Simulation summary

SevenNet-0 (machine-learned potential) run on ordered In0.25Ga0.75As (Pm) finished: average volume per atom = 25 A^3/atom